First-principles data

When cleavage through a sheet of Ni on Ru sites in the (0001) plane of Ru [P63/mmc] (3.95 Ni per nm² or 1 per 4 primitive cells of the plane, neutral cell, cut between atomic planes 2.13 Å apart) is calculated with RPBE on rescaled r2SCAN geometries (remark: not checked against measurements), the ideal work of separation to form two relaxed surfaces is 4.53 J/m².
When cleavage on the (100) plane of BeSe [No. 216] (cleaved between atomic layers 1.29 Å apart, one surface Se-terminated and the other Be-terminated) is calculated with HSE06 on r2SCAN geometries (remark: not checked against measurements; may depend on the slab's thickness), the relaxed W_sep (1×1 cell, total for the two surfaces) is 5.24 J/m².
When cleavage through a sheet of Sn on Cu sites in the (111) plane of Cu [No. 225] (Sn areal density 18.09 nm⁻², i.e. 1 per 2D primitive cell, uncharged cell, interlayer spacing 2.06 Å at the cut) is calculated with RPBE on rescaled r2SCAN geometries (remark: not checked against measurements), the ideal work of separation to form two relaxed surfaces is 0.811 J/m².
We ran r2SCAN+rVV10 on r2SCAN geometries on cleavage on the (01-12) plane of SiO2 [No. 152] (α-quartz, cut through a 0.23 Å interplanar gap, terminations O and Si) (remark: not checked against measurements; a lower magnetic state may have been missed; may depend on the slab's thickness; the slab may have begun to change phase, so it may depend on the thickness; the clean faces are a reconstruction, which may need heat to form; the indices depend on the axes' setting, which may be turned 180° about c from the usual one) and found that its relaxed W_sep (1×1 cell, total for the two surfaces) is 2.81 J/m².